{"compound": "4H-SiC", "space_group": "P63mc", "system": "K on Si's site, on the 2a site with 4 C neighbours at a mean 1.88 Å", "method": "HSE06", "shortest K–C separation, defect charge +1 [Å]": 2.34, "off-center distance of the K dopant, charge state +1 [Å]": 0.01, "shortest K–C separation, defect charge 0 [Å]": 2.33, "off-center distance of the K dopant, charge state 0 [Å]": 0.03, "shortest K–C separation, defect charge -1 [Å]": 2.30, "off-center distance of the K dopant, charge state -1 [Å]": 0.19}
{"compound": "cubic diamond (carbon)", "system": "substitutional K", "method": "HSE06", "shortest K–C separation, defect charge -2 [Å]": 1.91, "off-center distance of the K dopant, charge state -2 [Å]": 0.35}